DFT results

At the HSE06 hybrid DFT level, O-site N with added H close to the a-SiO2/a-InGaZnO4 interface (z = 1.1 Å into amorphous InGaZnO4, with z = 0 at interface 2) (remark: one site in one model; a metastable level; the glass itself may hold the carrier; this method missed its lab check) shows a thermodynamic charge-state transition energy (+1/0) measured from the valence band top of amorphous InGaZnO4 of 0.31 eV.